Calculated properties

With HSE, we obtain for a neutral Nb monovacancy in TaNbSn (I4mm, tetragonal) (27-atom supercell, elemental reference states) (remark: doubtful: it includes the strain energy of another functional's geometry) a defect formation energy of 2.75 eV.
With r²SCAN, we obtain for a neutral Al monovacancy (next to 8 Al and 4 Mo) in TiMoAl4 (I-4m2, tetragonal) (48-atom supercell, elemental reference states) a defect formation energy of 1.51 eV.
With HSE, we obtain for neutral antisite P on the Fe sublattice in ThFe4P12 (Im-3, cubic) (34-atom supercell, elemental reference states) (remark: doubtful: it includes the strain energy of another functional's geometry) a defect formation energy of 4.42 eV.
Calculations on neutral C at an interstitial site in TaNi4Cu (F-43m, cubic) (24-atom supercell, elemental reference states) with r²SCAN yield a defect formation energy of 2.16 eV.